DFT (PBEsol) predicts that IrCuAl₂ intermetallic (No. 123) (at 4 GPa) has a minimum optical phonon frequency ω_min at the Γ point (imaginary modes negative) of 129.1 cm⁻¹.

EAM (force field) gives Fe₃Co₂Pt intermetallic (No. 164) a minimum optical phonon frequency ω_min at the Γ point (imaginary modes negative) of 120.8 cm⁻¹.

PET-OMat-S (machine-learned potential) gives Cd₃Zn₃S₅Te (No. 156) a minimum optical phonon frequency ω_min at the Γ point (imaginary modes negative) of 21.14 cm⁻¹.

SevenNet-l3i5 (machine-learned potential) predicts that Al₂Re intermetallic (No. 164) has a minimum optical phonon frequency ω_min at the Γ point (imaginary modes negative) of 97.06 cm⁻¹.

PET-OMat-S (machine-learned potential) gives ordered In₀.₅Al₀.₅P₀.₅Sb₀.₅ (No. 25) (under biaxial strain of -1% in the (001) plane) a minimum optical phonon frequency ω_min at the Γ point (imaginary modes negative) of 63.83 cm⁻¹.

DFT-LDA gives MgTiO3 (I4/mcm) a minimum optical phonon frequency ω_min at the Γ point (imaginary modes negative) of -252.3 cm⁻¹.

DFT (PBEsol) predicts that Au2AgSn3 (P-3m1) has a minimum optical phonon frequency ω_min at the Γ point (imaginary modes negative) of 28.59 cm⁻¹.

PET-OMAD-S (machine-learned potential) gives Li6ZnO4 (P42/nmc) a minimum optical phonon frequency ω_min at the Γ point (imaginary modes negative) of 133.4 cm⁻¹.

optB88-vdW gives tantalum rhenium sulfide (TaReS₄) (No. 187) a minimum optical phonon frequency ω_min at the Γ point (imaginary modes negative) of 28.72 cm⁻¹.

r²SCAN+rVV10 gives hexagonal graphite (C) (remark: doubtful) a minimum optical phonon frequency ω_min at the Γ point (imaginary modes negative) of -60.24 cm⁻¹.

DFT (PBEsol) predicts that LaAu (Cmcm) has a minimum optical phonon frequency ω_min at the Γ point (imaginary modes negative) of 60.31 cm⁻¹.

Stillinger-Weber (force field) gives ordered Cd₀.₂₅Hg₀.₇₅Te (No. 115) (+3% shear deformation between [100] and [001]) a minimum optical phonon frequency ω_min at the Γ point (imaginary modes negative) of 37.12 cm⁻¹.

SevenNet-0 (machine-learned potential) predicts that BaSrHfPbO6 (Pmm2) has a minimum optical phonon frequency ω_min at the Γ point (imaginary modes negative) of -101.9 cm⁻¹.

DFT (PBE) predicts that ordered W₀.₇₅Mo₀.₂₅O₃ (No. 75) (under biaxial strain of -1.5% in the (001) plane) has a minimum optical phonon frequency ω_min at the Γ point (imaginary modes negative) of -179.8 cm⁻¹.

DFT (PBE) predicts that antiperovskite Sc3InN (Pm-3m) (-3% biaxial strain in the (001) plane) has a minimum optical phonon frequency ω_min at the Γ point (imaginary modes negative) of 152.4 cm⁻¹.

RPBE predicts that rock salt InN (No. 225) (under biaxial strain of +1.5% in the (001) plane) has a minimum optical phonon frequency ω_min at the Γ point (imaginary modes negative) of 173.5 cm⁻¹.

PET-OMat-S (machine-learned potential) predicts that BaZrPb₆ intermetallic (No. 123) has a minimum optical phonon frequency ω_min at the Γ point (imaginary modes negative) of 23.01 cm⁻¹.

PET-MAD-S 1.6 (machine-learned potential) gives W5GeSi9 (Fmm2) a minimum optical phonon frequency ω_min at the Γ point (imaginary modes negative) of 100.3 cm⁻¹.

DFT (PBE) gives rock salt LaSb (+1.5% equibiaxial strain in (001), other strain components zero) a minimum optical phonon frequency ω_min at the Γ point (imaginary modes negative) of 104.9 cm⁻¹.

PBE+D3(BJ) predicts that TiPBr (No. 156) (under biaxial strain of -1% in the (0001) plane) has a minimum optical phonon frequency ω_min at the Γ point (imaginary modes negative) of 119.6 cm⁻¹.

DFT (PBEsol) predicts that In3GaP3Sb (Pmm2) has a minimum optical phonon frequency ω_min at the Γ point (imaginary modes negative) of 42.33 cm⁻¹.

MACE-MPA-0 (machine-learned potential) predicts that Ni2PCl (P-4m2) (+1% biaxial strain in the (001) plane) has a minimum optical phonon frequency ω_min at the Γ point (imaginary modes negative) of 95.39 cm⁻¹.

PET-MAD-S 1.6 (machine-learned potential) gives ordered Si₀.₅Ge₀.₂₅Sn₀.₂₅ (No. 160) (+1.6% [11̄00] uniaxial strain) a minimum optical phonon frequency ω_min at the Γ point (imaginary modes negative) of 63.55 cm⁻¹.

DFT-LDA predicts that lithium hafnium oxide (Li₂HfO₃) (No. 12) has a minimum optical phonon frequency ω_min at the Γ point (imaginary modes negative) of 231.4 cm⁻¹, a mean electronic dielectric constant ε∞ of 3.801 and a zero-frequency electronic refractive index (directional average) of 1.950.